Computed values

Q: What does BEEF-vdW + harmonic transition-state theory on rescaled rev-vdW-DF2 geometries and vibrations give for F diffusion toward the bulk at the tetragonal WSi$_{2}$(112) surface with Si termination (the most weakly bound atom of an adsorbed layer of 4.8 F atoms/nm² (4 per cell), with the others left on the surface, from its most stable site on the surface to that up to 2.15 Å deep) (remark: not checked against measurements; the saddle leads to a state with another adatom moved)?
A: The log₁₀ rate constant (s⁻¹) at 200 °C is -42.6, the log₁₀ rate constant (s⁻¹) at 300 °C is -33.1 and the log₁₀ rate constant (s⁻¹) at 400 °C is -26.4.

Task: estimate the optB88-vdW//rev-vdW-DF2 result for the reaction HCOOH* → HCOO* + H* on Rh(111) precovered with 1.3 acac per nm² (1.57 nm² cell, acac: acetylacetonate) (remark: the same calculation in rev-vdW-DF2 missed its lab check on clean surfaces' barriers; the clean surface's value is doubtful; the clean surface's cell may differ in width).
Answer: change in apparent activation energy relative to the clean surface, both measured from the gas phase -0.09 eV

Q: What does r2SCAN+rVV10 on rev-vdW-DF2 geometries give for an ordered monolayer of the alcohol C10H5F17O (R-OH → RO* + H*, R = 1H,1H,2H,2H-perfluorodecyl, H* on a surface anion) on adsorbate-free rutile-type TiO$_{2}$(110) (remark: not checked against measurements; sensitive to the slab's thickness; a small difference, which magnifies errors; at one density or more, protons moved, so the layer isn't quite the equation's product)?
A: The energy change per molecule added on taking the packing density from 2.61 to 3.49 per nm² (negative if energy is released) is -2.3 eV.

Q: What does PBEsol on r2SCAN geometries give for Pt at an Zr site in a-Ru$_{50}$Zr$_{50}$ (mean over sites) (remark: the same calculation in r2SCAN missed its lab check; a learned potential made the glass; some hops end in hardly any well; only 1 site gave a value; sites were chosen for an easy hop of the host's atom)?
A: The ΔE$_{a}$ vs Zr self-diffusion, vacancy hop (barrier difference − binding) is 0.10 eV.